Simulation summary

formula & system & functional & remark & polarization reversal barrier [meV per formula unit] \\
\hline
beryllium-doped Hf$_{0.5}$Zr$_{0.5}$O$_{2}$ in the polar Pca2_1 phase, Be on 3.12% of cation sites with compensating V_O on 1.56% of O sites & stress-free, one quasi-random Zr16Hf15BeO63 cell, uniform polarization reversal with the polar and spacer layers swapping roles & r2SCAN meta-GGA & not checked against measurements; another path to the same state is lower & 72.1 \\